DFT results

Calculations on Si3H8 on N(CH3)2-covered, Si-terminated Mo3Si(110) (N(CH3)2 coverage 3.7 nm⁻²) (A = 1.35 nm²) with r2SCAN+rVV10//rev-vdW-DF2 (remark: the same calculation in rev-vdW-DF2 missed its lab check on clean surfaces; the layer rearranges into a higher form than its reference, and a lower one may exist; an adsorbate has partly split; it may split as it lands; the search may have missed a lower arrangement of the layer) yield a change in adsorption energy from the clean surface (positive if weaker) of 0.49 eV.